- zinc oxide (ZnO), F_O-Cu_Zn, q = +1, S = 1/2, approximate Cs symmetry: DD-PBE0 on HSE06 geometries total net spin on copper atoms 0.74 electrons, total net spin on fluorine atoms 0.00 electrons, total net spin on oxygen atoms 0.24 electrons, total net spin on zinc atoms 0.01 electrons
- monoclinic gallium oxide, Cu_Ga center, S = 1/2 center of charge -1 and roughly C1 symmetry, on the Ga site coordinated by 6 O at 2.00 Å on average: DD-PBE0 on HSE06 geometries total net spin on copper atoms 0.81 electrons, total net spin on gallium atoms 0.01 electrons, total net spin on oxygen atoms 0.19 electrons
- anatase TiO2 [I41/amd], Cu on Ti's site, charge +2, spin 5/2, about Cs symmetry: DD-PBE0 on HSE06 geometries (remark: a lower, rearranged state exists) total net spin on copper atoms 1.03 electrons, total net spin on oxygen atoms 4.08 electrons, total net spin on titanium atoms -0.11 electrons
- Si2N2O [Cmc21], Cu on Si's site, charge -1, spin 1, about C1 symmetry: HSE06 total net spin on copper atoms 0.99 electrons, total net spin on nitrogen atoms 0.82 electrons, total net spin on oxygen atoms 0.14 electrons, total net spin on silicon atoms 0.06 electrons
- antiferrodistortive strontium titanate, Cu_Ti center, q = -2, S = 1/2, approximately C1 symmetry: PBEsol on HSE06 geometries (remark: some of the distortion may be the host's own) total net spin on copper atoms 0.62 electrons, total net spin on oxygen atoms 0.35 electrons, total net spin on strontium atoms -0.01 electrons, total net spin on titanium atoms 0.04 electrons
- zinc-blende SiGe [F-43m], Cu_Si center, ordered alloy, charge state -2, S = 1/2, approximately Cs symmetry: PBEsol on HSE06 geometries total net spin on copper atoms 0.17 electrons, total net spin on germanium atoms 0.49 electrons, total net spin on silicon atoms 0.34 electrons